DFT results

crystal; system; functional; remark; result
rocksalt CaO with 8 Ca replaced by Zn in a supercell of 16 formula units; single stress-free SQS, space group P1, pseudocubic axes a ≤ b ≤ c, single-domain response at 0 K and constant strain; PBEsol; the same calculation in r2SCAN+rVV10 missed its lab check; "average total (electronic + ionic) dielectric constant 19.9; static relative permittivity along the a axis 18.4; static dielectric constant along b 21.7; static dielectric constant along c 19.6"
Al,H-codoped monoclinic HfO2 (P21/c) with Al on 3.12% of cation sites and H on 1.56% of anion sites; σ = 0, single SQS configuration, Hf31AlO63H; r2SCAN; -; "mean static dielectric constant at fixed strain 17.3; smallest principal component of the clamped static dielectric tensor 14.3; intermediate principal component of the static permittivity tensor (clamped) 18.0; maximum principal static dielectric constant, strain-clamped 19.5"